DFT results

Crystal	Case	Functional	Remark	Result
clean (2 × 1) Si(001) surface	band of the twist of SiH2 bonded to Ge and Si (mixed with the wag of SiH2 bonded to Ge and Si; one mode per cell) at the reacting site after the step Si2H6(g) → Si2H5* + H* (at the two atoms of one dimer (bare Si and bare Ge)), cell area 2.4 nm²	rev-vdW-DF2	the product may have lower forms	ω$_{harm}$ 628 cm-1
AlN(0001) with Al on-top site coverages θ(NH$_2$) = 0.75 and θ(NH$_3$) = 0.25	band of the scissor of NH2 bonded to Al (the lower in wavenumber of 2 such; 6 modes per cell), cell area 1.0 nm²	rev-vdW-DF2	the slab has an unscreened polarization field	harmonic vibrational frequency (intensity-weighted average) 1461 cm-1
gaseous ReI3⁺	quartet, cation of: rhenium triiodide	ωB97X-D3(BJ)	-	harmonic frequency 1 of 6 (lowest to highest) 33 cm-1; harmonic frequency 2 of 6 (lowest to highest) 55 cm-1; harmonic frequency 3 of 6 (lowest to highest) 55 cm-1; harmonic frequency 4 of 6 (lowest to highest) 214 cm-1; harmonic frequency 5 of 6 (lowest to highest) 292 cm-1; harmonic frequency 6 of 6 (lowest to highest) 292 cm-1
gaseous SnI2	name: tin diiodide	ωB97X-D3(BJ)	-	harmonic frequency 1 of 3 (lowest to highest) 64 cm-1; harmonic frequency 2 of 3 (lowest to highest) 215 cm-1; harmonic frequency 3 of 3 (lowest to highest) 218 cm-1